Computed values

With rev-vdW-DF2, we obtain for ordered W0.25Mo0.75Se0.25Te1.75 (P3m1) ((0001) plane strained biaxially by -0.75%) (remark: doubtful) a reciprocal of the direction-averaged inverse hole effective mass of 1.503 m_e.

Calculations on ordered Ba0.5Ca0.5TiO3 (I-42m) with PBE (remark: doubtful) yield a reciprocal of the direction-averaged inverse hole effective mass of 1.238 m_e.

With PBEsol, we obtain for Ni4 Pd3 Si1 (Pm) ((010)-layered antiferromagnetic order) a theoretical density of 9.978 g/cm3 and an average nearest-neighbor distance ⟨dNN⟩ of 2.407 Å.

With PBE, we obtain for Cl6 Cs2 Li1 Sb1 (I4/mmm) a calculated band gap Eg of 2.92 eV.

Calculations on Ge4 Si1 Sn1 (P3m1) with PBE yield an incompressibility of 57 GPa.

With PBE, we obtain for Ca3 Hg2 (P4/mbm) a lowest zone-centre optic mode frequency (negative when imaginary) of 45.21 cm^-1.

With PBEsol, we obtain for ordered Zr0.5Hf0.5O2 (I-4m2) (ε_biax = +3% in the (001) plane, all other strains zero) a lowest zone-centre optic mode frequency (negative when imaginary) of 116.1 cm^-1, a direction-averaged optical dielectric constant of 4.325, a polarization-averaged long-wavelength refractive index of 2.080 and a birefringence (ne − no) of -0.019.

With PBEsol, we obtain for As2 Pb1 Pt1 (R3m) (pressure: 4 GPa) a DOS within ~0.2 eV of EF of 0.457 states/eV per atom and an average Fermi velocity of 6.016 10⁵ m/s.

Calculations on Al2 As1 B1 P2 (Imm2) with PBEsol yield a lowest zone-centre optic mode frequency (negative when imaginary) of 98.04 cm^-1.

Calculations on Al4 N6 Sc1 Y1 (Cm) ((001) plane strained biaxially by -1.5%) with r2SCAN yield a V/N of 10.1 Å³ per atom.

Calculations on Cr1 Mo2 N4 W1 (P3m1) (under uniaxial strain of -4.5% in the [0001] direction) with PBE yield a calculated band gap Eg of 0.00 eV.

Calculations on Al1 In1 O3 (R32) (ε_biax = -3.6% in the (10-10) plane, all other strains zero) with HSE06@PBE yield a calculated band gap Eg of 4.44 eV.

Calculations on tetragonal lead titanate (P4mm) with GW (G0W0@PBE) yield a calculated lowest direct band-gap energy E_dir of 3.824 eV.

Calculations on Mg5 O6 Zn1 (P31m) ((10-10) plane strained biaxially by +2%) with PBEsol (remark: doubtful) yield a reciprocal of the direction-averaged inverse hole effective mass of 1.408 m_e.

Calculations on ordered Hf0.25Zr0.75O2 (P-4m2) ((001) plane strained biaxially by +1.6%) with revPBE (remark: doubtful) yield a reciprocal of the direction-averaged inverse hole effective mass of 1.430 m_e.

With PBEsol, we obtain for Cd4SnGeSi2N8 (P1) a reciprocal of the direction-averaged inverse hole effective mass of 1.204 m_e.